We ran PET-MAD-S 1.6 (machine-learned potential) on tetragonal Ga3Al2N2Sb3 [#119] and found that its volume is 20.1 Å³ per atom.
When monoclinic Ag2HgGeSSe3 [#8] (+1% biaxial strain in the (001) plane) is calculated with GGA-PBEsol, the lowest optical phonon at the zone centre (negative if imaginary) is 20.54 cm⁻¹.
When ZrTiAg [P4/nmm] is calculated with HSE06, the density of states within about 0.2 eV of the Fermi level is 0.425 states/eV per atom, the shear modulus (Hill average) is 48.30 GPa, the Young's modulus (Hill average) is 126.4 GPa, the elastic constant C11 is 180.1 GPa, the elastic constant C12 is 56.32 GPa and the elastic constant C13 is 94.21 GPa.
When tetragonal intermetallic Nb4Mo [#87] is calculated with HSEsol (remark: without LO-TO splitting), the highest zone-center phonon frequency is 230 cm⁻¹.